CuPt-ordered GaAlAs2 | DFT-HSE06 | computed energy band gap 1.5 eV